Computed values

Pb2Co25 (I4/mmm, no. 139) (middle impurity pair) was studied in PET-OMat-S (machine-learned potential), where its E_int of the pair (< 0 for attraction) equals -0.437 eV.
Within LDA, MgLi6Na9 (Pm-3m, no. 221) (widely separated impurity pair) (remark: doubtful: the cells may differ in a second way, such as a distortion that only some of them made, so their differences needn't come from the stated change) is found to have an E_int of the pair (< 0 for attraction) of -0.047 eV.
Mg8O2AsS5 (Cc, no. 9) (middle impurity pair) was studied in PET-OMat-S (machine-learned potential), where its E_int of the pair (< 0 for attraction) equals 0.157 eV.
Within r²SCAN+SOC, W15Li (R-3m, no. 166) (widely separated impurity pair) (remark: doubtful: it includes the strain energy of another functional's geometry) is found to have an E_int of the pair (< 0 for attraction) of 0.107 eV.
Cd8PS5Te2 (P1, no. 1) (pair in the close arrangement) was studied in TM (remark: doubtful: it includes the strain energy of another functional's geometry), where its E_int of the pair (< 0 for attraction) equals -0.239 eV.
Within r²SCAN, Ga6In6PN9As2 (Pm, no. 6) (pair in the close arrangement) is found to have an E_int of the pair (< 0 for attraction) of -0.121 eV.
PbGa5PdRu5 (P1, no. 1) (widely separated impurity pair) was studied in PET-MAD-S 1.6 (machine-learned potential) (remark: doubtful: the cell, or its vacuum, may be too small for this result), where its E_int of the pair (< 0 for attraction) equals 0.028 eV.
Within HISS, Cd11Sr2C13N26 (P-1, no. 2) (widely separated impurity pair) (remark: doubtful: it includes the strain energy of another functional's geometry) is found to have an E_int of the pair (< 0 for attraction) of -0.055 eV.
Al5Ga2GeSb8 (C2, no. 5) (middle impurity pair) was studied in PBEsol, where its E_int of the pair (< 0 for attraction) equals 0.006 eV.
Pt19Ir2Rh15 (P-1, no. 2) (widely separated impurity pair) was studied in HISS (remark: doubtful: it includes the strain energy of another functional's geometry), where its E_int of the pair (< 0 for attraction) equals 0.039 eV.
Within EAM (force field), Pd2Pt13Al (Amm2, no. 38) (middle impurity pair) is found to have an E_int of the pair (< 0 for attraction) of -0.031 eV.
Mo2Nb2O9N (P1, no. 1) (pair in the close arrangement) was studied in PET-OMAD-S (machine-learned potential), where its E_int of the pair (< 0 for attraction) equals -0.840 eV.